DFT results

Calculations on a Si dangling bond (backed by two Si and one O) with added F near the interface of Al-doped HfO2/SiO2 on Si(001) (at a depth of 0.6 Å in Si, measured from interface 1 between its upper (001) face and SiO2) with HSE06 (remark: one site in one model; the site was built around H, so may be tight; a lower structure may be missing; not checked against measurements) yield a passivation reaction energy (negative if exothermic) exchanging atoms with F2 molecules (Fermi level at mid-gap of Si) of -5.38 eV and a passivation reaction energy (negative if exothermic) from HF, releasing 1/2 H2 (Fermi level at mid-gap of Si) of -2.47 eV. With r2SCAN+rVV10, we obtain for a bilayer of α-In2Se3-type In2Te3 (fourfold side down) sliding from AbBcA BaAcB to AbBcA CbBaC stacking (stacking order: bottom → top, anions: uppercase) (remark: not checked against measurements) a magnitude of the electrostatic potential step across a lone α-In2Se3-type In2Te3 layer on this lattice of 1.005 V. Calculations on the acid hydrolysis of the Ge-O bond in GeH3-OH by aqueous H3O⁺ (3 additional explicit water molecules, 1 M etchant, associative mechanism) with ωB97M-V/SMD//B3LYP-D4 (remark: this method missed its lab check; the change with temperature is unreliable) yield a Gibbs energy barrier at 80 °C (largest rise from the reactants or any minimum reached first) of 43.1 kJ/mol, a log10 of the Eyring rate per bond in s⁻¹ (80 °C, 1 mol/L of etchant) of 6.5, a Gibbs energy barrier at 160 °C (largest rise from the reactants or any minimum reached first) of 55.8 kJ/mol and a log10 of the Eyring rate per bond in s⁻¹ (160 °C, 1 mol/L of etchant) of 6.2. With PBEsol on r2SCAN+rVV10 geometries, we obtain for (0001)-oriented wurtzite Al0.67Sc0.33N between shorted (110)-oriented molybdenum electrodes (8 cation planes thick, ordered alloy with zigzag chains of the rarer cation, bcc Mo strained to fit the film, abrupt single-domain model, with Hf in place of all the outermost cations at its top interface) (remark: not checked against measurements; such voltages were far off in lab checks, mostly with the wrong sign) a built-in voltage (top electron barrier minus bottom, at zero displacement field) of -0.16 V. Calculations on a free-standing (101) film of 8 cation layers cut from polar orthorhombic (Pca21) Hf0.5Zr0.5O2 (polar axis c, Hf and Zr in alternate planes, with 1 × (F⁻ added on the positive face and H⁺ added on the negative face) per 37 Å² cell) with PBEsol on r2SCAN+rVV10 geometries (remark: not checked against measurements; the bare film is only metastable) yield an energy change from the bare film (per pair of charges put on the faces, taking up HF, negative if favorable) of -3.373 eV. With r2SCAN + harmonic transition-state theory, we obtain for a regular Si-Ge bond near the interface of SiO2 on Ge(001) (0.2 Å into the amorphous SiO2 from interface 2, total charge +1, reaction: Si-H-Ge → Si-Ge + H on a nearby anion) (remark: one path at one site in one model; an end point may not be fully relaxed; more than one step, with one saddle converged; only H's modes are counted; no tunnelling; not checked against measurements) a kinetic isotope effect on the forward rate, hydrogen over deuterium (at 125 °C) of 1.9 and a kinetic isotope effect on the forward rate, hydrogen over deuterium (at 400 °C) of 1.6. With r2SCAN+rVV10, we obtain for the reaction O-Mg(C5H5)* + O3 → O-Mg(C5H5O3)* (oxidant's insertion; following O-H* + MgCp2 → O-Mg(C5H5)* + CpH; the grafted Mg is bonded to one O and one OH of the surface) on hydroxylated α-cristobalite SiO2(101) with 4.9 single silanols per nm² (1.63 nm² surface cell) (remark: not checked against measurements; other bonds change too) a reaction energy (from the separated reactants to the product) of -3.24 eV. With RPBE on rescaled r2SCAN geometries, we obtain for a free-standing 0.77 nm thick (010) film of RhSi (Pnma) (5 atomic layers, 300 K, current along [100]) (remark: not checked against measurements; functionals differ widely on its moments) a ballistic conductance per width of 3.08 G₀/nm, a ballistic conductance per cross-sectional area of 0.306 ×10¹⁵ S/m², a ratio to the bulk's ballistic conductance per area of 2.65 and a ratio to the bulk's conductivity (at the same constant relaxation time) of 3.66.